Simulation summary

DFT (r2SCAN) run on W-Pt compound WPt4 (I4/m) finished: crystal density = 21.04 g/cm³, average nearest-neighbor distance ⟨d_NN⟩ = 2.739 Å, unit cell dimension a = 6.246 Å, c = 3.901 Å, average bond length from Pt to its 12 closest atoms = 2.786 Å
DFT (r2SCAN) run on In4ZnAs4S (R3m) finished: crystal density = 5.285 g/cm³, average nearest-neighbor distance ⟨d_NN⟩ = 2.553 Å, unit cell dimension a = 4.250 Å, c = 51.59 Å, ⟨d⟩ from the As site to its 4 NNs = 2.608 Å
DFT (PBEsol) run on InGaS2 (Pmn21) finished: crystal density = 4.838 g/cm³, average nearest-neighbor distance ⟨d_NN⟩ = 2.382 Å, unit cell dimension a = 3.770 Å, c = 10.14 Å, average bond length from In to its 4 closest atoms = 2.571 Å, average bond length from Ga to its 4 closest atoms = 2.420 Å
DFT (PBEsol) run on Ta2HfNbC2 (P-1) finished: crystal density = 12.87 g/cm³, average nearest-neighbor distance ⟨d_NN⟩ = 2.170 Å, unit cell dimension a = 5.921 Å, lattice constant b = 5.936 Å, c = 6.219 Å, average bond length from Nb to its 3 closest atoms = 2.189 Å
DFT (r2SCAN) run on MgNiIn (I4mm) finished: crystal density = 6.590 g/cm³, average nearest-neighbor distance ⟨d_NN⟩ = 2.694 Å, unit cell dimension a = 3.248 Å, c = 9.448 Å, ⟨d⟩ from the Ni site to its 14 NNs = 2.941 Å
DFT (r2SCAN) run on HfTiCSb (P-6m2) finished: crystal density = 9.260 g/cm³, average nearest-neighbor distance ⟨d_NN⟩ = 2.404 Å, unit cell dimension a = 3.339 Å, c = 13.38 Å, ⟨d⟩ from the Ti site to its 3 NNs = 2.207 Å
DFT (r2SCAN) run on scandium yttrium nitride Sc5YN6 (P2/m) finished: crystal density = 4.611 g/cm³, average nearest-neighbor distance ⟨d_NN⟩ = 2.251 Å, unit cell dimension a = 5.601 Å, lattice constant b = 3.231 Å, c = 7.914 Å, cell angle beta (conventional cell) = 90.02 degrees
DFT (r2SCAN) run on indium gallium aluminum arsenide In4GaAl3As8 (P-4m2) finished: crystal density = 4.923 g/cm³, average nearest-neighbor distance ⟨d_NN⟩ = 2.515 Å, unit cell dimension a = 4.159 Å, c = 23.58 Å, ⟨d⟩ from the As site to its 4 NNs = 2.551 Å
DFT (r2SCAN) run on sodium lithium lanthanum phosphide NaLi2LaP2 (P-3m1) finished: crystal density = 3.451 g/cm³, average nearest-neighbor distance ⟨d_NN⟩ = 2.686 Å, unit cell dimension a = 4.319 Å, c = 7.079 Å, ⟨d⟩ from the P site to its 10 NNs = 2.893 Å
DFT (r2SCAN) run on In4AlSb5 (I-4) finished: crystal density = 5.360 g/cm³, average nearest-neighbor distance ⟨d_NN⟩ = 2.756 Å, unit cell dimension a = 10.23 Å, c = 6.477 Å, ⟨d⟩ from the Sb site to its 4 NNs = 2.805 Å
DFT (r2SCAN) run on Ba-Au-Cu-Zn compound BaAuCuZn (R3m) finished: crystal density = 7.992 g/cm³, average nearest-neighbor distance ⟨d_NN⟩ = 2.748 Å, unit cell dimension a = 4.451 Å, c = 16.83 Å, ⟨d⟩ from the Au site to its 6 NNs = 2.667 Å
DFT (r2SCAN) run on hafnium tantalum titanium nitride HfTaTi2N4 (Cmmm) finished: crystal density = 10.23 g/cm³, average nearest-neighbor distance ⟨d_NN⟩ = 2.169 Å, unit cell dimension a = 6.182 Å, lattice constant b = 8.698 Å, c = 3.085 Å, ⟨d⟩ from the Ta site to its 6 NNs = 2.166 Å